Computed values

When tetragonal Ca6PSbCl6 (P4/mmm) is calculated with LDA (remark: doubtful: it includes the strain energy of another functional's geometry), the ΔE_f is -2.09 eV per atom.